Simulation summary

Compound	Case	Functional	Remark	Trap level E_t(+6/+5) measured from E_V of the WS2 monolayer [eV]	Trap level E_t(+5/0) measured from E_V of the WS2 monolayer [eV]
O vacancy with 2 N in place of 2 O beside it near the interface of amorphous HfO2 on monolayer WS2	distance from interface 1 into the amorphous HfO2: 1.1 Å	HSE06+D3(BJ)	one site in one model; involves a charge at which two N have bonded as N2 or its anion; the defect moves or rebonds away from this site; includes a wider rearrangement of the stack; this method missed its lab check	1.13	1.40